Simulation summary

With TASK, we obtain for interstitial O near the Si(111)/SiO₂ interface (2.8 Å into the Si from interface 1, bonded to 2 Si at charge 0) (remark: one site in one model; shallow levels aren't counted) a stable charge across the gap of Si of 0.00 e.

With r²SCAN+rVV10, we obtain for the band of the bend of OH bonded to Si (mixed with the Si-O stretch of OH bonded to Si; motion of the slab's own bonds; 2 modes per cell) at the reacting site before the step O-H* + HfI4 → O-HfI3* + HI on α-cristobalite SiO2(101) with 4.9 single silanols per nm² (1.6 nm² cell) (remark: such values missed their lab check in r2SCAN+rVV10) a harmonic wavenumber (intensity-weighted mean) of 984 cm-1.

With PBEsol on HSE06 geometries, we obtain for Al on Hf's site next to W on Hf's site in HfZrO4 (space group Pc) (polar orthorhombic phase, Hf and Zr in alternate (001) planes, charge -1, spin 1, about C1 symmetry, nucleus: O with 1 W at 2.06 Å, 1 Hf at 2.13 Å and 1 Zr at 2.14 Å, 2.06 Å from the atom with the most spin) an isotropic ¹⁷O hyperfine coupling a of 3.12 MHz, an axial ¹⁷O hyperfine coupling b (A∥ = a + 2b) of 2.14 MHz, a quadrupole coupling eQVzz/h of ¹⁷O of 2.38 MHz and a net spin on the atom (in its Voronoi cell) of 0.084 electrons.

Calculations on the reaction W-O + HBr → W-Br + H-O of one molecule with one W-O bond in amorphous phase of WO₃ (at one typical W–O bond of length 1.69 Å, with 5 O on the attacked W and 1 W on the leaving O) with PBE0-D3(BJ) on r²SCAN+rVV10 geometries (remark: barely checked against measurements; a learned potential made the glass; its cells are open ones, with large voids; probably about 0.2 eV too low, to judge by coupled cluster on molecules; the search is unsure in glasses with a metal; the attacked bond doesn't fully break) yield a transition-state energy (relative to the free gas and the empty glass) of 0.70 eV and an activation barrier (from the molecule's lowest state beside the bond) of 1.22 eV.

With r2SCAN meta-GGA, we obtain for an In atom (bonded to 6 O; 3.67 Å from the defect) at interstitial H (charge -1; as a hydroxyl; nearest metals Ga at 2.5 Å, Ga at 2.6 Å, In at 2.8 Å, Ga at 2.8 Å and Ga at 3.6 Å) in amorphous phase of In-Ga-Zn-O with 1:4:1 cation stoichiometry (remark: such values missed their lab check, which had only other elements; a learned potential made the glass; metals trap two of the electrons, and in HSE06 such forms are almost never as stable as charge +1) a quadrupole coupling C_Q of ¹¹⁵In of -147 MHz and a field-gradient asymmetry η of 0.76.

With r²SCAN ΔSCF on r²SCAN+rVV10 geometries, we obtain for an F atom (bonded to C, and to Hf of the surface) of intact adsorbed hexafluoroacetylacetone (enol) on clean monoclinic HfO₂(001) slab (surface concentration Γ = 0.95 nm⁻²) (remark: not checked against measurements; the surface is metastable, as it has a lower form; at best metastable, as a reacted form is lower; a bond of the surface opens) a core-level F 1s binding-energy shift (relative to F bonded to C in gaseous Hhfac, a mean over 3 such atoms) of -0.63 eV, an initial-state part of the F 1s shift (relative to F bonded to C in gaseous Hhfac, a mean over 3 such atoms) of 1.15 eV and a final-state (screening) part of the F 1s shift (relative to F bonded to C in gaseous Hhfac, a mean over 3 such atoms) of -1.78 eV.

Calculations on an adlayer of N(CH₃)₂ on the Al-terminated (10-11) surface of Ni₂Al₃ (lateral cell area: 1.21 nm²) with r²SCAN+rVV10//rev-vdW-DF2 (remark: not checked against measurements; the surface itself rearranges; may be far too high, as forms that rebuild the surface were set aside) yield a mean formation energy per adsorbate (6.6 per nm², against CH4(g), NH3(g) and H2(g)) of 1.92 eV.

Calculations on thermal ALD of Cu on Cu(111) from Cu(P(CH3)3)(acac), then CH3CH2I, then H2 (doses: 10 Pa for 2 s then 100 Pa for 10 s then 100 Pa for 10 s, with 5 s purges, acac: acetylacetonate) with a mean-field microkinetic model on r²SCAN+rVV10//rev-vdW-DF2 (worse than guessing on published processes) (remark: this model missed its lab check; the model has no sink for the precursor's carbon, so any that stays limits growth; unlimited, CVD-like growth from an endless supply of gas) yield a net Cu growth per cycle (100 °C) of 28000 atoms/nm² and a net Cu growth per cycle (200 °C) of 60000 atoms/nm².

Calculations on CH3 adsorbed on Al-terminated RuAl(100) precovered with 1.9 tmm per nm² (1.07 nm² cell, tmm: trimethylenemethane) with RPBE//rev-vdW-DF2 (remark: the same calculation in rev-vdW-DF2 missed its lab check on clean surfaces) yield an adsorption energy (negative if bound) of -1.98 eV and a change in adsorption energy from the clean surface (positive if weaker) of 0.05 eV.

With r2SCAN meta-GGA, we obtain for an O atom (bonded to 3 In and 1 Zn at 2.10 to 2.28 Å) in amorphous In-Zn-O with In:Zn = 2:1 (defect-free, melt-quenched sample 5) (remark: such values missed their lab check; a learned potential made the glass; the sign means little, as η is near 1) a quadrupole coupling C_Q of ¹⁷O of 2.03 MHz and a field-gradient asymmetry η of 0.99.

Calculations on heavily C-doped AlN (P6₃mc) at a doping level of 6.7×10²⁰ cm⁻³ (1.39% of Al replaced) (neutral dopant array, unrelaxed cell (undoped r2SCAN lattice), site symmetry m, SOC off) with LAK on r²SCAN geometries (remark: not checked against measurements; another form is close in energy, and other methods may prefer it) yield a shift on doping of the lowest level into which the conduction band edge splits (majority spin) of -0.194 eV, a spectral weight of the lowest level into which the conduction band edge splits (majority spin) of 74 %, a shift on doping of the second-lowest level into which the conduction band edge splits (majority spin) of 0.396 eV and a spectral weight of the second-lowest level into which the conduction band edge splits (majority spin) of 22 %.

Calculations on 3C-SiC (space group F-43m) doped with 1.8×10²¹ cm⁻³ In occupying 3.7% of the C sites (periodic dopants in charge state q = 0, undoped lattice parameters from r2SCAN, w/o SOC) with HSE06 on r²SCAN geometries (remark: not checked against measurements; dopant states pin the Fermi level, so the carrier count is an estimate) yield a calculated mean energy of the lowest majority-spin impurity band in the gap (above the valence band edge) of 0.85 eV, a calculated bottom of the lowest majority-spin impurity band in the gap (above the valence band edge) of 0.61 eV, a calculated top of the lowest majority-spin impurity band in the gap (above the valence band edge) of 2.20 eV and a filling of the lowest majority-spin impurity band in the gap of 100 %.

Calculations on the etch step (*N)3Si(OH) + H2O(g) → (*N)2Si(OH)2 + *NH (H2O breaking the Si-N back bond, with a neighbouring group of the surface as the proton's relay) on non-crystalline Si₃N₄ with surface concentrations [NH₂] = 4.3 nm⁻² and [NH] = 4.3 nm⁻² (fourfold-coordinated Si, initially 1.65 Å from O and 1.73/1.78/1.79 Å from its N neighbors, 1.73 Å bond dissociates, 1.16 nm² simulation cell) with r²SCAN+rVV10 (remark: this method missed its lab check on barriers; a lower path may exist; its edge-sharing tetrahedra may be unusually reactive; one patch of a glass that a learned potential made; one site of one small amorphous model; the surface is metastable, as it has a lower form) yield an activation barrier (from the adsorbed state) of 2.08 eV, a transition-state energy (relative to the separated reactants) of 1.21 eV and a reverse barrier of 1.54 eV.

Calculations on the point defect Ga_Zr in baddeleyite (zirconia) (charge +2, spin 3/2, about C1 symmetry, nucleus: O with 3 Zr at 2.18 to 2.24 Å, 2.62 Å from the atom with the most spin) with PBEsol on HSE06 geometries (remark: a lower, rearranged state exists) yield an isotropic ¹⁷O hyperfine coupling a of -7.83 MHz, an axial ¹⁷O hyperfine coupling b (A∥ = a + 2b) of -28.0 MHz, a quadrupole coupling eQVzz/h of ¹⁷O of -8.15 MHz and a net spin on the atom (in its Voronoi cell) of 0.556 electrons.

Calculations on interstitial O in amorphous InGaZnO₄ (cooling rate of 3 × 10¹² K/s) (E_F = E_CBM, μ = ½E(O₂)) with HSE06 hybrid DFT (remark: a learned potential made the glass; not checked against measurements, and a related check on crystals missed) yield a standard deviation over sites of the formation energy (charge 0) of 0.19 eV and a standard deviation over sites of the formation energy (charge -2) of 0.34 eV.

With HSE06 on r²SCAN geometries, we obtain for an O atom (bonded to 1 Ga and 3 Zn at 1.84 to 2.14 Å) in amorphous Ga-Zn oxide (Ga:Zn = 1:2) (defect-free, quenched sample 7) (remark: such values missed their lab check; a learned potential made the glass; the sign means little, as η is near 1) a quadrupole coupling C_Q of ¹⁷O of 3.90 MHz.